Crystal	Space group	System	Method	Remark	Defect formation energy [eV]
WMo3S4Te4	Cm	W_Te× center (site 1 of 4), 24-atom cell, from the pure elements	PET-OMAD-S (machine-learned potential)	doubtful: it includes the strain energy of another functional's geometry	4.92